crystal & symmetry & system & functional & remark & result \\
\hline
a-Si3N4 with 4.3 NH2/nm² and 4.3 NH/nm² & - & reaction Ru(PhEt)(Et-chd) → Ru(PhEt)* + Et-chd (Ru(PhEt)(Et-chd) = (1-ethyl-1,4-cyclohexadiene)(ethylbenzene)ruthenium) at a full inhibitor layer of butanal (bound by butanal → C4H8O*; 0.9 per nm²), supercell area of 1.16 nm² & optB88-vdW//r²SCAN+rVV10 & not checked against measurements; its edge-sharing tetrahedra may be unusually reactive; one patch of a glass that a learned potential made; the slab has a lower form & E(separated products) − E(separated reactants) 1.64 eV \\
clean (0001) facet of Ru & - & reaction Hf(NMe2)4 → C8H23HfN4* + H* (by C-H scission; Hf(NMe2)4 = tetrakis(dimethylamido)hafnium) at a full inhibitor layer of C6H6 (bound by C6H6 → C6H6*; 2.5 per nm²), less one molecule per cell,, A = 1.57 nm², P = 10 Pa & transition-state theory on optB88-vdW//r²SCAN+rVV10 & not checked against measurements; an unconfirmed saddle; assumes that the H is carried off; no path to this product was searched; the inhibitors move aside, over an unknown barrier; with estimated vibrations & log10 of the site-normalized net reaction rate in s⁻¹ at 150 °C, with competing channels neglected -2.1; log10 of the site-normalized net reaction rate in s⁻¹ at 250 °C, with competing channels neglected -2.9; log10 of the site-normalized net reaction rate in s⁻¹ at 350 °C, with competing channels neglected -3.5 \\
alpha-alumina & R-3c, no. 167 & substitutional lead on the aluminum site, charge state +1, free-carrier scattering neglected, defect concentration 1 × 10²⁰ cm⁻³ & r²SCAN + T-matrix and Boltzmann transport & this method missed its lab check on dopants that give free carriers & average inverse relaxation time for phonon-defect scattering at 2 THz (mass term only) 6.1 ns⁻¹; average inverse relaxation time for phonon-defect scattering at 3 THz (mass term only) 130 ns⁻¹; average inverse relaxation time for phonon-defect scattering at 4 THz (mass term only) 530 ns⁻¹; average inverse relaxation time for phonon-defect scattering at 6 THz (mass term only) 78 ns⁻¹; average inverse relaxation time for phonon-defect scattering at 8 THz (mass term only) 69 ns⁻¹; average inverse relaxation time for phonon-defect scattering at 12 THz (mass term only) 43 ns⁻¹ \\
amorphous InGaZnO4 of low density (4.75 g/cm³) & - & Zn atom (bonded to 4 O at 1.91 to 2.09 Å), defect-free, quenched sample 2 & HSE06 on r²SCAN geometries & such values missed their lab check; a learned potential made the glass & ⁶⁷Zn C_Q 14.7 MHz \\